Cd2Zn4S3Te2Se in Cm
functional: r2SCAN
harmonic mean of the directional hole effective masses: 0.302 m_e
ΔH_mix relative to Cd2Zn4S3Te3 (Cm) and Cd2Zn4S3Se3 (Cm): 24.90 meV atom⁻¹

zinc-blende ZnTe
functional: PBE
harmonic mean of the directional hole effective masses: 0.177 m_e
measured: hole mass 0.68 m_e (zincblende, 300 K)

ZrSn3Se3S5 in P1
functional: PBE+D3(BJ)
remark: doubtful
harmonic mean of the directional hole effective masses: 0.693 m_e

Ag2TaNbO6 in R3
functional: WC
harmonic mean of the directional hole effective masses: 1.914 m_e

Mg4Sn2SiGeN8 in P1
functional: PBEsol
remark: doubtful
harmonic mean of the directional hole effective masses: 0.583 m_e

In4TeSe2S in Cm
functional: PBE+D3(BJ)
harmonic mean of the directional hole effective masses: 0.199 m_e

AsI3 in R-3
functional: PBE+D3(BJ)
harmonic mean of the directional hole effective masses: 0.941 m_e
maximum zone-centre phonon frequency ω_max of the modelled cell: 198.5 1/cm

In2Al8P5Sb2As3 in Cm
functional: PBE
harmonic mean of the directional hole effective masses: 0.337 m_e
ΔH_mix relative to In2Al8P5Sb5 (Cm) and In2Al8P5As5 (Cm): 8.237 meV atom⁻¹

WSSe in P-3m1, sheet, 2 layers
functional: PBEsol
harmonic mean of the directional hole effective masses: 0.698 m_e

CsKZnS2O6 in R3m
functional: PBEsol
remark: doubtful
harmonic mean of the directional hole effective masses: 4.820 m_e

SnGeS2Se2 in Pm
functional: revPBE+D3(BJ)
remark: doubtful
harmonic mean of the directional hole effective masses: 0.567 m_e

SnSi2Ge3C6 in Cm
functional: SCAN
harmonic mean of the directional hole effective masses: 0.412 m_e